Simulation summary

PET-MAD-S 1.6 (machine-learned potential) run on GeCuPF [P4/mmm] finished: elastic tensor component C44 = 29.90 GPa, Poisson's ratio from the Hill-averaged bulk and shear moduli = 0.288, longitudinal sound speed in the polycrystalline material = 5.332 km/s, transverse elastic wave velocity in the polycrystal = 2.907 km/s, θ_D from elastic constants = 392.6 K
MACE-MPA-0 (machine-learned potential) run on indium gallium aluminum nitride In3GaAl2N6 [Cm] finished: softest optical mode frequency at q = 0 (negative if unstable) = 81.12 1/cm